DFT results

WMo3N4 (space group P-3m1), -1.5% uniaxial strain along [0001] | PBEsol | volume: 9.8 Å³ per atom
CoNi2Cu4 (space group Imm2) | MACE-MPA-0 (machine-learned potential) | volume: 11.5 Å³ per atom
Ta2WS6 (space group Cm) | PBE+D3(BJ) | volume: 18.1 Å³ per atom
LiGaAsCl (space group I2_12_12_1), (010)-plane biaxial strain: -2% | RPBE | volume: 24.9 Å³ per atom